- amorphous Ga-Zn-O with Ga:Zn = 2:1, Ga atom (bonded to 4 O; 3.56 Å from the defect) at an O vacancy holding one H (charge +1; as H on metal; the missing O was bonded to 2 Ga and 1 Zn; nearest metals Ga at 1.6 Å, Zn at 2.4 Å, Ga at 2.4 Å, Ga at 3.1 Å and Ga at 3.1 Å): HSE06 on r2SCAN geometries (remark: such values missed their lab check; a learned potential made the glass) NQCC C_Q for Ga-71 26.7 MHz